Calculated properties

Sr$_{2}$Rh$_{4}$Sn$_{3}$Bi (space group P$\bar{4}$m2) was studied in r2SCAN, where its hyperbolic spectral bandwidth Δ(ħω) equals 0.00 eV and its average interband ε₂ between 800 and 2500 nm equals 41.

NiSn$_{2}$Te$_{2}$F$_{2}$ (space group P$\bar{4}$m2) was studied in r2SCAN, where its product of resistivity and electron mean free path along the least favourable axis equals 763 ×10⁻¹⁶ Ω m².

Within r2SCAN+rVV10, C$_{5}$H$_{11}$N$_{2}$O$_{5}$P (space group P$\bar{1}$) is found to have a C$_{45}$ of -0.3 GPa, a C$_{46}$ of 0.0 GPa and a C$_{56}$ of -0.4 GPa.

ScTaFeRu (space group F$\bar{4}$3m) was studied in r2SCAN, where its largest sphere-integrated spin magnetisation equals 0.89 μB.